Simulation summary

tetragonal TiCr5Ga2 (space group P-4m2, no. 115) by hybrid DFT (HSE06) → V/N 12 Å³/atom